Calculated properties

According to RPBE-D3//r2SCAN+rVV10, the β-Si₃N₄(0001) surface bearing 6.0 NH₂ and 6.0 NH per nm², with adsorbed MoF₆ (coverage 0.67 per nm², intact) (remark: not checked against measurements; the gap nearly closes, so it's sensitive to the cell and method; at best metastable, as a reacted form is lower in r2SCAN+rVV10) has an adsorbate binding energy E_b (more negative = stronger binding) of -0.72 eV.